Computed values

r²SCAN predicts that PdAu4Zn (C2/m) has a ρλ product along the least favorable axis of 11.7 ×10⁻¹⁶ Ω m².
r2SCAN+rVV10 predicts that Cd3Bi2Br2 (P-1) has a volume per atom of 31.7 Å3/atom.